First-principles data

* orthorhombic GaAl2N3 (#36), (100) slab: DFT (r2SCAN) surface energy 2.25 J/m²
* rhombohedral Sr3Ga2O6 (#148), (3-1-21) slab: DFT (r2SCAN) (remark: may be polar) surface energy 1.03 J/m²
* orthorhombic Sm3GaO6 (#36), (131) slab: DFT (r2SCAN) surface energy 1.33 J/m²
* tetragonal Ta2B (#140), (211) slab: DFT (r2SCAN) surface energy 3.25 J/m²